Formula, Space group, Functional, E_form [eV atom⁻¹]
CoPt2Ni, P2/m, DFT-PBEsol, 0.0